Calculated properties

compound & space group & system & method & remark & result \\
\hline
pristine Ru(0001) slab & - & band of the N-H stretch of NH bonded to N and two Ru (one mode per cell) at the reacting site after the step N2H4 → NHNH2* + H* (N2H4 dissociates at a bond to H), 1.0 nm² cell & DFT-PBEsol & not checked against measurements; the product may have lower forms & infrared intensity (per cell, field normal to the surface) 2.3 km/mol \\
polar orthorhombic Hf$_{0.5}$Zr$_{0.5}$O$_2$ (space group Pca2₁) & - & (011) film at -2% biaxial strain, one quasi-random Hf16Zr16O64 cell, uniform polarization reversal with the polar and spacer layers swapping roles & DFT-PBEsol & the same calculation in r2SCAN+rVV10 missed its lab check; real films switch at far lower fields & intrinsic coercive field from the path's steepest slope (forward) 12.3 MV/cm; intrinsic coercive field from the path's steepest slope (backward) 12.3 MV/cm \\
non-crystalline HfAl$_2$O$_5$ & - & reaction Al-O + H2 → Al-H + H-O of one molecule with one Al-O bond, at one 1.66 Å bond picked for a low transition state, with the attacked Al bonded to 4 O, and the leaving O to 2 Al at an angle of 139° to the bond, at the transition state & r²SCAN+rVV10 & a learned potential made the glass; other bonds change too; the attacked bond doesn't fully break & imaginary wavenumber with the rest of the glass held still 446 cm-1; distance from the attacked Al to the leaving O 1.75 Å; distance from the attacked Al to the molecule's attacking H 2.26 Å; distance from the molecule's attacking H to the transferred H 1.67 Å; distance from the leaving O to the transferred H 0.99 Å \\
Ti5Si3 & P63/mcm & La on Si's site & DFT-r2SCAN & not checked against measurements & solution energy (against bulk La and bulk Si) 5.61 eV \\
amorphous In-Ga oxide (In:Ga = 1:1) & - & O atom (bonded to 2 In and 1 Ga; 3.88 Å from the defect) at interstitial H (charge +1; as a hydroxyl; nearest metals In at 2.5 Å, Ga at 2.7 Å, In at 2.7 Å, In at 2.8 Å and Ga at 2.9 Å) & DFT-r2SCAN & not checked against measurements; a learned potential made the glass; without the cell's charged background, about 0.2 eV higher per unit of positive charge; with the core hole its sign may differ & initial-state O 1s binding-energy shift (relative to its element's mean in the defect-free film) -0.84 eV; initial-state O 1s binding-energy shift (relative to the same atom without the defect) 0.00 eV \\
wurtzite gallium nitride & P6$_3$mc & complex of a Li-for-Ga substitution and a Sn-for-Ga substitution, in its lowest form at each charge & DFT-r2SCAN & the spin is unsure; not checked against measurements & relaxation volume (charge +1, Fermi level at the valence band top) 7.6 Å³; relaxation volume (charge +1, Fermi level at the conduction band bottom) 13.3 Å³; slope of the formation energy with tensile biaxial strain in the (001) plane (charge +1, Fermi level at the valence band top) -155 meV/%; slope of the formation energy with tensile strain under uniaxial stress along [100] (charge +1, Fermi level at the valence band top, minimum over orientations) -55 meV/%; slope of the formation energy with tensile strain under uniaxial stress along [100] (charge +1, Fermi level at the valence band top, maximum over orientations) -47 meV/% \\
diffusive transport of molybdenum along the Σ3[1$\bar{1}$0](112) symmetric tilt GB in tungsten (bcc) & - & - & DFT-r2SCAN & this method missed its lab check & activation energy including any defect formation (along [1-10]) 4.85 eV; activation energy including any defect formation (along [11-1]) 4.67 eV; activation energy in the easiest direction minus the bulk's -0.76 eV; activation energy in the easiest direction minus the bulk's, plus the segregation energy -0.81 eV \\
fluorinated anatase TiO$_2$(101) with terminal F at 5.2 per nm² and bridging F at 5.2 per nm² & - & etch step *TiF + *O + HF(g) + H2O(g) → *TiF-F + *O-H + H2O(g), where F is shared with Ti (HF splitting its H-F bond over TiF and O, with H2O as the proton's relay), at a site with one Ti that starts bonded to O at 1.86, O at 1.93, O at 1.93, O at 1.96, O at 2.00 and F at 1.98 Å, 1.16 nm² cell & HSE06-D3(BJ)//r²SCAN+rVV10 & not checked against measurements; a barrierless path may exist; a higher saddle may lie on the way; the saddle covers only a later part of the step & activation barrier (from the start of the path) 0.73 eV; transition-state energy (relative to the separated reactants) 0.00 eV; overall barrier (largest rise from any state to a later one, desorption included) 1.42 eV \\
reactant complex of the gas-phase ligand exchange Co(acac)2 + SiH2I2 → Co(acac)I + SiH2IOC(CH3)(CHC(CH3)(O)) & - & quartet; acac: acetylacetonate & ωB97X-D3(BJ) & - & Co-O distance (bond that the reaction breaks) 1.95 Å; Co-O Mayer bond order (bond that the reaction breaks) 0.94; Si-I distance (bond that the reaction breaks) 2.41 Å; Si-I Mayer bond order (bond that the reaction breaks) 1.16; Co-I distance (bond that the reaction forms) 4.19 Å; Co-I Mayer bond order (bond that the reaction forms) 0.00 \\
the reaction CoCp(CO)2* + H* → Co(CO)2* + CpH* on Si-terminated CoSi2(111) precovered with 8.1 H per nm² & - & 1.49 nm² cell & r²SCAN+rVV10//rev-vdW-DF2 & the same calculation in rev-vdW-DF2 missed its lab check on clean surfaces' barriers; the layer has a lower arrangement that the search missed; the saddle has no imaginary mode on a rigid slab; a lower path, on which other bonds change too, may exist; the barrier may be too low, as DFT didn't follow the whole path; a lower path may have been missed; DFT didn't follow the whole path & activation barrier from the separately adsorbed reactants 2.53 eV \\
oxygen-vacancy–fluorine complex near the interface of Al$_2$O$_3$-capped GaN(0001) & - & 4.8 Å into the amorphous Al2O3 from interface 1, the Ga face, (0001), of GaN against Al2O3 & HISS & one site in one model; shallow levels aren't counted & stable charge across the gap of GaN 1 e \\
surface step CH$_2$CHCH$_2$O* + O* → CH$_2$CHCHO* + OH* on the (111) face of nickel & - & - & RPBE//rev-vdW-DF2 & - & activation barrier from the separately adsorbed reactants 1.24 eV \\